First-principles data

r2SCAN gives an Mg atom dissolved interstitially in amorphous MgAl2O4 (charge state q = +2, arithmetic mean over cells) (remark: a learned potential made the glass) a Bader net charge qB of Mg at the top of the migration barrier of 1.75 e, a N↑ − N↓ at the saddle point of migration of 0 Bohr magnetons, a NN distance of Mg (migration transition state, TS) of 1.92 angstrom and an E_strain of the glass (transition state of migration) of 4.10 eV.

ωB97M-V/SMD//B3LYP-D4 gives the second transition state in the aqueous cleavage of the Si-O bond of Si(OSiH3)2F-OSiH3 (a cluster model of SiO2) by HF with H3PO4 (3 further explicit waters, etchant at 1 mol/L, its parts already together, associative path; at this point: H transfer) a Si(central)–O(leaving) Wiberg index of 0.45, an intrinsic atomic orbital (IAO) charge on the Si center of 1.96 e and an IAO atomic charge on the departing O atom of -0.90 e.

RPBE gives manganese at the coincidence-lattice interface of copper (111) with the tantalum-terminated (0001) face of WC-type TaN (1 solute per 0.66 nm², 4:3 surface unit cell match, twist angle 30°, TaN strain -0.6% and -0.6%) (remark: the same calculation in r2SCAN missed its lab check; an idealized interface, with no sites tried inside the TaN; the conductor would break within itself first) an effect of solute on work of separation, per solute atom, Rice-Wang (positive = cohesion-enhancing, negative = embrittling), Cu-side fracture surface carrying the solute of 0.13 eV.

r²SCAN-D4//ωB97X-D3(BJ) predicts that electron-impact polar dissociation of PBr gas to Br⁻ + P⁺ (remark: not checked against measurements) has a thermochemical threshold at 0 K of 10.24 eV.

HSE06 gives a Zn-for-Ti substitution in tetragonal perovskite BaTiO3 (remark: the perfect host is probably unstable at 0 K; this charge state isn't settled) a nearest-neighbor Zn-O distance (charge state +2) of 1.86 angstrom, a Zn dopant offset from the lattice site at q = +2 of 0.78 angstrom, a nearest-neighbor Zn-O distance (charge state +1) of 1.86 angstrom, a Zn dopant offset from the lattice site at q = +1 of 0.52 angstrom, a nearest-neighbor Zn-O distance (charge state -2) of 2.09 angstrom and a Zn dopant offset from the lattice site at q = -2 of 0.02 angstrom.

CCSD(T)//ωB97X-D3(BJ) gives gaseous HfF (name: hafnium monofluoride) (remark: not checked against measurements; more diffuse functions might bind the anion more; the ion is at best metastable) an AEA of 0.11 eV.

ωB97M-V/SMD//B3LYP-D4 with no outer waters predicts that the aqueous conversion of [Zn(CH2N5)(OH)(H2O)2] (distorted tetrahedral, singlet, ligand bound by 1 ring N) to [Zn(CH3N5)(OH)2(H2O)] (tetrahedral, singlet, ligand bound by 1 ring N, protonated at ring N) (balanced by liquid water; ligand, in any protonation state: 5-aminotetrazolate) (remark: not checked against measurements) has a standard Gibbs energy change at 25 °C of 15.3 kJ/mol.

HSE06-D3(BJ)//r²SCAN+rVV10 predicts that an inhibitor layer of (dimethylamino)trimethylsilane (bound by SiMe3(NMe2) → SiC3H9* + C2H6N*, opening a bond of the surface) on amorphous SiO2 surface with 4.1 F atoms per nm² (1.45 nm² supercell) (remark: r2SCAN+rVV10 missed its lab check on layers' densities and losses; one more molecule would fit; one patch of a glass that a learned potential made; sensitive to the site; the slab has a lower form; this layer may not form) has a differential adsorption reaction energy per molecule, 0 → 0.7 molecules/nm² (negative = exothermic) of -2.43 eV and a differential adsorption reaction energy per molecule, 0.7 → 1.4 molecules/nm² (negative = exothermic) of -0.74 eV.